First-principles data

## amorphous HfO2 with a surface OH density of 6.7 nm⁻², surface Hf atom (bonded to 6 O, and to S of the adsorbate; 3.3 Å below the adsorbate-free surface's top heavy atom) beside intact adsorbed MeSH, adsorbed at an areal density of 0.84/nm²
HSE06 ΔSCF on r2SCAN+rVV10 geometries results
remark: its lab check passed, but had no case like this; one small patch, and a learned potential made the glass; less sure for a transition metal in a compound
XPS chemical shift of Hf 4f7/2 from the substrate component: 0.22 eV